Calculated properties

r²SCAN gives K24Mo11O45 (P1) a cell volume per atom of 19.0 A^3/atom. r²SCAN gives Sc6Hf2C7 (Fm-3m, cubic) a cell volume per atom of 13.7 A^3/atom. r²SCAN gives SrSc2Os (Cmcm, orthorhombic) a cell volume per atom of 30.6 A^3/atom. r2SCAN+rVV10 predicts that Ca4Bi4UO13 (P4/m, tetragonal) has a cell volume per atom of 19.7 A^3/atom. r²SCAN gives NiTi2Te4 (C2/m, monoclinic) a cell volume per atom of 26.7 A^3/atom. r²SCAN predicts that Ru4SeS7 (R3, rhombohedral) has a cell volume per atom of 15.2 A^3/atom. r²SCAN predicts that Ir3Pt2Pb2Sn4 (P-3m1, trigonal) has a cell volume per atom of 21.5 A^3/atom. r2SCAN+U predicts that ZnAl2SiO6 (R3, rhombohedral) has a cell volume per atom of 8.6 A^3/atom. r²SCAN predicts that YSn4 (I4/m, tetragonal) has a cell volume per atom of 26.0 A^3/atom. r2SCAN+rVV10 gives Ba2LaAg5Se6 (C2/m, monoclinic) a cell volume per atom of 25.9 A^3/atom. GGA-PBEsol predicts that Pd3Pt5Au4 (P-1, triclinic) has a cell volume per atom of 15.5 A^3/atom. GGA-PBEsol gives CsMg6Ti11Cd3ZnB30 (P31m) a cell volume per atom of 11.9 A^3/atom.